Computed values

[HSE] AlMnTe₄ in P2/m: computed band-gap energy = 0.00 eV
[GGA-PBEsol] Rh2ZnIn2 in P4/mbm, (100) surface, 6.5 Å film: density of electronic states g(E) within roughly 0.2 eV on either side of the Fermi level = 0.794 states/eV per atom